Calculated properties

compound  space group  case  functional  remark  net magnetic moment μ [μB per atom]
(101) tetragonal Fe1 In2 S4 surface  I-42m  4.9 Å slab  HSE06  -  0.57
(10-10) rhombohedral Mg1 N2 V1 surface  R-3m  4.2 Å slab  PBEsol  -  0.08
monoclinic Br4 Mn1 Pb1  P2/m  freestanding sheet, thickness of 2 layers  LDA  -  0.83
(010) monoclinic Fe9 Ge1 surface  C2/m  4.0 Å slab  HSE06  -  2.80
(010) orthorhombic Fe1 Ge1 Nb1 surface  Pnma  7.6 Å slab  HSE03  -  0.84
FeGaAl  I4mm  (110) surface, 10.7 Å film  PBEsol  -  0.23
Nb3VO8  Pm  -  LDA  -  0.22
(100) tetragonal Co1 La1 Sb2 surface  P4/nmm  10.9 Å slab  PBEsol  -  0.08
(001) orthorhombic Cs2 Mn1 Sn1 Te4 surface  Fddd  19.0 Å slab  PBEsol  -  0.62
MnFe3Pt2Al6  I4mm  -  r2SCAN  doubtful: it relaxed to a cell whose proportions differ from the given one's by over 8%  0.49
(100) monoclinic Cr2 F8 Mn1 Zn1 surface  C2/m  10.2 Å slab  r2SCAN+rVV10  not the ground state  1.08
NiFe  I41/amd  (101) surface, 12.5 Å film  BEEF-vdW  -  1.72